We ran r²SCAN on cubic Lu(BH4)3 (space group Fm-3c) and found that its G is 22 GPa and its Young's modulus is 54 GPa.

When cubic K3BaNb4O12 (space group Im-3m) is calculated with r²SCAN, the G is 121 GPa and the Young's modulus is 301 GPa.